crystal & space group & case & theory & remark & ²⁹Si principal hyperfine coupling constant (smallest in magnitude) [MHz] & intermediate-magnitude principal value of the ²⁹Si hyperfine tensor [MHz] & ²⁹Si principal hyperfine coupling constant of largest magnitude [MHz] \\
\hline
diamond cubic Si & Fd-3m & interstitial Co, charge 0, spin 1/2, about D3d symmetry, nucleus: Si with 4 Si at 2.36 Å, 5.88 Å from the atom with the most spin, mean of 2 alike & HSE & not HSE06's ground state; the isotropic part lacks core polarization & -0.90 & -0.90 & -1.99 \\
4H-SiC & P63mc & interstitial fluorine atom neighboring a vanadium atom occupying a silicon lattice site, 4H polytype, charge -1, spin 1/2, on the hexagonal site of Si, about Cs symmetry, nucleus: Si with 4 C at 1.84 to 1.89 Å, 3.11 Å from the atom with the most spin, mean of 2 alike & HSE & a mean over unlike nuclei or directions; the isotropic part lacks core polarization & -15.6 & -16.0 & -18.8 \\
alpha-quartz SiO2 & P3221 & zirconium–boron defect pair (ZrSi–BSi), charge 0, spin 1/2, about C1 symmetry, nucleus: Si with 4 O at 1.60 to 1.61 Å, 4.3 Å from the atom with the most spin & HSE & the isotropic part lacks core polarization & -0.87 & -1.17 & -1.66 \\
β-Si3N4 & - & silver atom occupying a silicon lattice site (AgSi), charge 0, spin 3/2, about Cs symmetry, nucleus: Si with 4 N at 1.72 to 1.73 Å, 1.73 Å from the atom with the most spin, the lower in axial coupling's size of 2 such & HSE & the isotropic part lacks core polarization & 6.64 & 7.65 & 8.20 \\